Relaxed structures from a DFT study of Ir(acac)3 adsorbed on Ir(111) precovered with 5.0 O per nm²

They can include metastable forms and reference structures, such as a clean host or a free molecule. Learned potentials proposed many of the starting structures, and made any amorphous part.

A slab (C15H21Ir151O14), relaxed in rev-vdW-DF2 with the first 100 atoms held:
201
Lattice="13.643 0 0 -6.8215 11.8152 0 0 0 32.5" pbc="T T F"
Ir 1.364 0.788 6
Ir 4.093 0.788 6
Ir 6.821 0.788 6
Ir 9.55 0.788 6
Ir 12.279 0.788 6
Ir 0 3.151 6
Ir 2.729 3.151 6
Ir 5.457 3.151 6
Ir 8.186 3.151 6
Ir 10.914 3.151 6
Ir -1.364 5.514 6
Ir 1.364 5.514 6
Ir 4.093 5.514 6
Ir 6.822 5.514 6
Ir 9.55 5.514 6
Ir -2.729 7.877 6
Ir 0 7.877 6
Ir 2.729 7.877 6
Ir 5.457 7.877 6
Ir 8.186 7.877 6
Ir -4.093 10.24 6
Ir -1.364 10.24 6
Ir 1.364 10.24 6
Ir 4.093 10.24 6
Ir 6.822 10.24 6
Ir 0 0 8.228
Ir 2.729 0 8.228
Ir 5.457 0 8.228
Ir 8.186 0 8.228
Ir 10.914 0 8.228
Ir -1.364 2.363 8.228
Ir 1.364 2.363 8.228
Ir 4.093 2.363 8.228
Ir 6.822 2.363 8.228
Ir 9.55 2.363 8.228
Ir -2.729 4.726 8.228
Ir 0 4.726 8.228
Ir 2.729 4.726 8.228
Ir 5.457 4.726 8.228
Ir 8.186 4.726 8.228
Ir -4.093 7.089 8.228
Ir -1.364 7.089 8.228
Ir 1.364 7.089 8.228
Ir 4.093 7.089 8.228
Ir 6.821 7.089 8.228
Ir -5.457 9.452 8.228
Ir -2.729 9.452 8.228
Ir 0 9.452 8.228
Ir 2.729 9.452 8.228
Ir 5.457 9.452 8.228
Ir 0 1.575 10.456
Ir 2.729 1.575 10.456
Ir 5.457 1.575 10.456
Ir 8.186 1.575 10.456
Ir 10.914 1.575 10.456
Ir -1.364 3.938 10.456
Ir 1.364 3.938 10.456
Ir 4.093 3.938 10.456
Ir 6.822 3.938 10.456
Ir 9.55 3.938 10.456
Ir -2.729 6.301 10.456
Ir 0 6.301 10.456
Ir 2.729 6.301 10.456
Ir 5.457 6.301 10.456
Ir 8.186 6.301 10.456
Ir -4.093 8.665 10.456
Ir -1.364 8.665 10.456
Ir 1.364 8.665 10.456
Ir 4.093 8.665 10.456
Ir 6.821 8.665 10.456
Ir -5.457 11.027 10.456
Ir -2.729 11.027 10.456
Ir 0 11.027 10.456
Ir 2.729 11.027 10.456
Ir 5.457 11.027 10.456
Ir 1.364 0.788 12.684
Ir 4.093 0.788 12.684
Ir 6.821 0.788 12.684
Ir 9.55 0.788 12.684
Ir 12.279 0.788 12.684
Ir 0 3.151 12.684
Ir 2.729 3.151 12.684
Ir 5.457 3.151 12.684
Ir 8.186 3.151 12.684
Ir 10.914 3.151 12.684
Ir -1.364 5.514 12.684
Ir 1.364 5.514 12.684
Ir 4.093 5.514 12.684
Ir 6.822 5.514 12.684
Ir 9.55 5.514 12.684
Ir -2.729 7.877 12.684
Ir 0 7.877 12.684
Ir 2.729 7.877 12.684
Ir 5.457 7.877 12.684
Ir 8.186 7.877 12.684
Ir -4.093 10.24 12.684
Ir -1.364 10.24 12.684
Ir 1.364 10.24 12.684
Ir 4.093 10.24 12.684
Ir 6.822 10.24 12.684
Ir 0.01 0.005 14.911
Ir 8.183 -0.001 14.902
Ir 10.914 0.011 14.919
Ir -1.347 2.356 14.902
Ir 4.085 2.352 14.92
Ir 6.816 2.384 14.898
Ir 9.542 2.366 14.926
Ir -2.725 4.723 14.87
Ir -0.013 4.718 14.905
Ir 2.722 4.728 14.915
Ir 5.443 4.726 14.916
Ir 8.197 4.712 14.89
Ir -1.384 7.101 14.911
Ir 1.359 7.103 14.889
Ir 4.113 7.079 14.892
Ir 6.833 7.075 14.891
Ir 9.537 7.068 14.896
Ir -2.74 9.457 14.867
Ir 0.017 9.459 14.932
Ir 2.752 9.455 14.908
Ir 5.447 9.466 14.906
Ir 8.169 9.45 14.9
Ir -1.36 11.811 14.901
Ir 2.721 -0.001 14.957
Ir 1.367 2.37 14.956
Ir -0.081 6.304 17.04
Ir 2.738 6.312 17.046
Ir -4.13 8.647 17.043
Ir 6.839 8.641 17.047
Ir 2.73 1.536 17.128
Ir 10.887 1.547 17.107
Ir 0.031 1.582 17.14
Ir 5.446 1.617 17.109
Ir 8.158 1.623 17.117
Ir -1.326 3.927 17.136
Ir 6.798 3.932 17.095
Ir -2.701 6.352 17.135
Ir -1.404 8.61 17.128
Ir -2.767 11.014 17.132
Ir 2.814 11.067 17.138
Ir 4.01 3.882 17.161
Ir 9.535 3.886 17.219
Ir 1.325 4.048 17.163
Ir 5.418 6.229 17.187
Ir 8.21 6.316 17.174
Ir 1.341 8.622 17.182
Ir 4.136 8.715 17.183
Ir -5.432 10.936 17.17
Ir -0.019 11.041 17.243
Ir 5.485 11.12 17.167
O 9.637 5.543 18.447
O 5.516 7.898 18.444
O 1.485 10.267 18.424
O 6.798 0.917 18.471
O 11.006 3.092 18.452
O 6.814 5.431 18.462
O 2.716 7.806 18.452
O -1.497 10.153 18.463
O -0.116 1.061 19.192
O 2.814 2.094 19.186
C 3.244 3.461 19.166
C 2.084 4.418 19.208
C 7.414 10.545 19.199
C 6.26 11.509 19.172
H 2.479 5.446 19.257
H 7.02 9.518 19.251
H 0.427 6.454 19.648
H -4.568 8.5 19.591
H 4.823 4.727 19.934
H 4.684 10.255 19.951
C -5.035 10.578 20.028
H 11.183 0.192 20.083
H 5.158 2.977 20.053
C 4.376 3.744 20.142
C 0.911 4.376 20.064
C 5.138 11.233 20.163
C -4.293 9.3 20.298
H -3.209 9.475 20.264
H -0.909 5.476 20.353
C 0.175 5.652 20.358
Ir 1.357 1.567 20.567
O -4.575 11.594 20.63
O 0.468 3.356 20.67
H 3.993 3.737 21.174
H 5.529 11.23 21.191
H -4.557 8.963 21.316
H 0.466 5.983 21.37
O 2.743 2.054 21.931
O 0.001 1.048 21.951
C 0.212 1.111 23.218
C 2.583 1.907 23.199
H 4.641 1.601 23.684
H 11.802 1.344 23.768
C 1.41 1.486 23.839
H 4.111 3.284 23.801
H 5.564 11.491 23.828
C 12.662 0.718 24.047
C 3.809 2.246 24.002
H 1.432 1.448 24.927
H 12.857 0.821 25.119
H 3.641 2.12 25.078
